DFT-r2SCAN gives HfSnO4 (space group Cmmm) (face: (1 0 0)) a surface energy of the most stable (100) termination of 1.17 J/m2.